First-principles data

Formula	System	Functional	Remark	Core-electron binding energy shift ΔCEBE of O 1s from the O mean in the defect-free film [eV]
amorphous indium zinc oxide with an atomic In:Zn ratio of 1:1	O atom (neighbours Zn at 1.91 Å (which has 4 O), Zn at 1.97 Å (4 O), Zn at 2.07 Å (4 O), In at 2.20 Å (5 O); 2.55 Å from the defect) at interstitial H (charge -1; as H on metal; nearest metals Zn at 1.7 Å, In at 1.8 Å, Zn at 2.5 Å, In at 2.8 Å and Zn at 3.3 Å)	r2SCAN ΔSCF	not checked against measurements; a learned potential made the glass; usually not the lowest form at this charge; without the cell's charged background, about 0.2 eV higher per unit of positive charge	-0.15
non-crystalline In–Ga–Zn oxide with [In]:[Ga]:[Zn] = 5:1:6	O atom (neighbours Ga at 1.91 Å (which has 3 O), Zn at 1.96 Å (4 O), Zn at 2.02 Å (4 O), Zn at 2.05 Å (4 O); 2.48 Å from the defect) at an O vacancy (charge 0; the missing O was bonded to 1 In, 1 Ga and 2 Zn; nearest metals Ga at 1.5 Å, In at 2.0 Å, Zn at 2.1 Å, Zn at 2.8 Å and Zn at 2.9 Å)	HSE06 ΔSCF on r2SCAN geometries	not checked against measurements; a learned potential made the glass	0.49